According to HSE06 with r2SCAN's spin-orbit shift, BiOCl on Mo0.5W0.5S2 has a computed bandgap of Mo0.5W0.5S2 of 2.05 eV and a computed bandgap of BiOCl of 3.51 eV.